sapphire (aluminum oxide), Os<sub>Al</sub> center, charge +1, spin 1, about C1 symmetry, nucleus: Al with 6 O at 1.85 to 1.97 Å, 3.3 Å from the atom with the most spin by DD-PBE0 on HSE06 geometries (remark: not fully relaxed; the isotropic part lacks core polarization) -> isotropic ²⁷Al hyperfine coupling a 7.48 MHz, axial ²⁷Al hyperfine coupling b (A∥ = a + 2b) 1.08 MHz
wurtzite aluminum nitride (P6<sub>3</sub>mc, hexagonal), H<sub>i</sub>-Ge<sub>Al</sub> complex, charge +1, spin 1/2, about Cs symmetry, nucleus: Al with 4 N at 1.88 to 1.96 Å and 1 H at 1.99 Å, 1.99 Å from the atom with the most spin, mean of 2 alike by DD-PBE0 on HSE06 geometries (remark: this charge is never the stable one; the isotropic part lacks core polarization) -> isotropic ²⁷Al hyperfine coupling a -12.8 MHz, axial ²⁷Al hyperfine coupling b (A∥ = a + 2b) 1.26 MHz